DFT results

With DFT-PBEsol, we obtain for SnO$_{2}$ (tin dioxide) (space group Ibam, orthorhombic) an average high-frequency dielectric constant of 3.877 and a mean long-wavelength refractive index of 1.969. Experiment gives SnO2 (rutile, P42/mnm) an electronic permittivity of 3.92 (low temperature). Experiment gives SnO2 (tetragonal, P42/mnm) a refractive index of 1.997 (293 K). Calculations on gallium aluminum nitride (GaAl$_{4}$N$_{5}$) (space group I-4, tetragonal) with DFT-PBEsol yield an average high-frequency dielectric constant of 4.861, a mean long-wavelength refractive index of 2.205 and a birefringence Δn (n$_{e}$ − n$_{o}$) of -0.002. Calculations on strontium copper oxide (SrCu$_{2}$O$_{2}$) (space group I4$_{1}$/amd, tetragonal) (+1.6% uniaxial strain along [110]) with r2SCAN+D4 (remark: doubtful: the differences between the cells may be largely numerical noise or rounding) yield an average high-frequency dielectric constant of 5.585. Calculations on Ba3Ta2O8 (space group R-3m) with DFT-PBEsol yield an average high-frequency dielectric constant of 3.777, a mean long-wavelength refractive index of 1.943 and a birefringence Δn (n$_{e}$ − n$_{o}$) of 0.035. With DFT-PBEsol, we obtain for Cs$_{2}$Rb$_{6}$TeSe$_{3}$ (space group Fmm2, orthorhombic) an average high-frequency dielectric constant of 3.511 and a mean long-wavelength refractive index of 1.874. Calculations on K$_{3}$H$_{2}$F (space group Immm, orthorhombic) with DFT (LDA) yield an average high-frequency dielectric constant of 2.586 and a mean long-wavelength refractive index of 1.608. Calculations on alpha-Zn2V2O7 (space group C2/c) with r2SCAN+D3(BJ) yield an average high-frequency dielectric constant of 4.148 and a mean long-wavelength refractive index of 2.037. Calculations on lithium tin iodide (LiSn$_{2}$I$_{5}$) (space group C2, monoclinic) (+2% uniaxial strain along [100], other dimensions held) with DFT-r2SCAN yield an average high-frequency dielectric constant of 6.665 and a mean long-wavelength refractive index of 2.582.